Formula, Space group, Case, Method, Remark, Result, lab value
La2CdZnBi2O2, P-4m2, -, MACE-MPA-0 (machine-learned potential), without LO-TO splitting, top zone-centre optical mode 344 cm⁻¹, -
TiTaIrNi5, Pmm2, -, r2SCAN, -, bulk modulus B0 239 GPa, -
BaAg2C2O6, P-3, same cell size and shape as PbAg2C2O6, LDA, -, "calculated direct gap Eg,dir 2.980 eV", -
MgTiBr6, R-3, -, SevenNet-l3i5 (machine-learned potential), -, frequency of the lowest Γ-point optical mode (negative values denote imaginary frequencies) 51.90 cm⁻¹, -
Mg2Zn2S3Te, R3m, -, SevenNet-l3i5 (machine-learned potential), without LO-TO splitting, top zone-centre optical mode 353 cm⁻¹, -
C10H6Ga2F4N4, C2/m, "+3% uniaxial strain along [001], other dimensions held", HSE06+BSE, -, exciton binding energy (lowest direct state) 1.548 eV; photon energy of the first optically allowed exciton resonance 3.584 eV; n_BSE(589 nm) 1.825, -
Pb4SnS5, R-3m, -, r2SCAN, -, volume per atom 26.2 A^3/atom, -
UBi, Fm-3m, -, PBEsol, -, calculated density 12.19 g cm⁻³; average nearest-neighbour interatomic distance 3.122 Å; length of lattice vector a 6.244 Å; average distance from the Bi site to its 6 nearest neighbors 3.122 Å, "density 11.52 g/cm³ (sodium chloride structure), a = 6.356 Å (B1 (rock salt))"